First-principles data

Task: estimate the r²SCAN + SOC result for p-type transport in rhombohedral Mo2BaRb2O8 (No. 166) (remark: The holes are so heavy that they may hop rather than move in bands, which the calculation assumes).
Answer: Seebeck coefficient at 300 K (doping 1e+18 per cm³) 741 μV/K, Seebeck coefficient at 300 K (doping 1e+19 per cm³) 543 μV/K, Seebeck coefficient at 300 K (doping 1e+20 per cm³) 347 μV/K and Seebeck coefficient at 300 K (doping 1e+21 per cm³) 170 μV/K